* single Pd adatom on a free-standing pristine 1T-HfS₂ monolayer: r2SCAN+rVV10 (remark: this method missed its lab check; may not be converged) ETS − E_free atom for penetration through the sheet -0.83 eV, transition-state energy for passing through the sheet, relative to bulk Pd 3.61 eV
* Al₂O₃(0001) (α phase, clean surface), surface O atom (bonded to 2 Al, and to Si of the adsorbate; 0.2 Å above the adsorbate-free surface's top heavy atom) beside reacted Si2H6 (split into H5Si2 (on O) and H (on Al)), adsorbed at a surface density of 0.73 × 10¹⁴ per cm²: r2SCAN on r2SCAN+rVV10 geometries (remark: other products may be lower) initial-state Bader charge of O (no core hole) -1.68 e, Bader charge on O in the core-hole state, including the charge of the hole -0.98 e
* free-standing (112) slab of tetragonal (P42/nmc) Hf₀.₅Zr₀.₅O₂ with 8 cation layers, hkl relative to a 3.6 Å × 3.6 Å × 5.2 Å cell, alternating Hf and Zr cation planes, each surface covered with 1 H₂O per 37 Å² cell: r2SCAN+rVV10 (remark: not checked against measurements; it may have no barrier to the lower form; sensitive to the arrangement of H; only metastable; the k-mesh can miss a band edge) ionization energy of the surface with the higher vacuum level 7.57 eV, lower of the two faces' vacuum levels minus the valence band edge energy 7.35 eV, EA (higher-vacuum-level surface) 3.15 eV, depth of the conduction band minimum below the lower of the two surface vacuum levels 2.93 eV, computed band gap Eg (counting any surface states) 4.42 eV
* hexagonal lanthanum sesquioxide, point defect Ce_La: r2SCAN with HSE06 band edges (remark: less sure for a partly filled d or f shell; r2SCAN misplaces the host's 4f levels; the host's gap may be too narrow; not checked against measurements) trap level Et − Ev (+/0) 3.10 eV, trap depth Ec − Et (+/0) 2.18 eV
* SiHCl₃(ads) → SiCl₃(ads) + H(ads) on CoSi₂(111) (Si termination, Cl precoverage 9.0 nm⁻²), periodic surface cell of 1.12 square nanometres: r2SCAN+rVV10//rev-vdW-DF2 (remark: the same calculation in rev-vdW-DF2 missed its lab check on clean surfaces' barriers; the barrier may be too high, as the path starts above the reactants' lowest state; the surface itself rearranges; the layer rearranges into a higher form than its reference, and a lower one may exist; may include a further rebuilding of the surface) energy of the activated complex relative to the reactant in the gas phase 2.57 eV, coverage-induced shift of the transition-state energy from its clean-surface value, both relative to the gas phase 2.44 eV
* OH-covered a-SiO₂ with 4.1 OH nm⁻², reaction O-H* + SiPh(OMe)3 → O-SiPh(OMe)2* + MeOH (first ligand exchange), 1.45 nm² simulation cell: ωB97M-V//r2SCAN+rVV10 (remark: r2SCAN+rVV10 missed its lab check on barriers; one patch of a glass that a learned potential made) energy barrier measured from the adsorbed state 1.36 eV, ETS − E(separated reactants) -0.17 eV, reverse barrier from the adsorbed products 1.24 eV, overall activation energy, largest rise from any state to a later one, with desorption included 1.36 eV
* Al-Re compound Al₆Re [No. 63], point defect Re_Al, 8-fold Wyckoff position with site symmetry 2..: RPBE + dilute-defect thermodynamics with r2SCAN vibrations (remark: not checked against measurements) log10 of the equilibrium defect site fraction (per lattice site) at 400 °C, on-stoichiometry -15.8, log₁₀ of the thermal-equilibrium defect concentration per lattice site at 400 °C for an 0.2 at.% Al excess -22.7, log₁₀ of the thermal-equilibrium defect concentration per lattice site at 400 °C for an 0.2 at.% Re excess -6.3
* (101̄4) facet of NiCl₂, reaction Ni* + CO(g) → Ni(CO)* at a top Ni atom (originally bonded to 5 Cl), in-plane supercell area: 1.44 nm2: r2SCAN+rVV10 (remark: not checked against measurements) energy of reaction for ligand uptake -0.76 eV